Simulation summary

We ran r2SCAN on monoclinic HfO2, space group P21/c, doped with lanthanum (6.25% of cation sites) and containing 1.56% compensating oxygen vacancies (clamped to the polar phase's (001) plane at -3% biaxial strain, in its own lowest orientation, one quasi-random Hf30La2O63 cell) (remark: not checked against measurements) and found that its minimum pseudocubic lattice parameter is 4.905 Å, its median of the three pseudocubic lattice parameters is 5.123 Å and its pseudocubic long-axis length is 5.423 Å.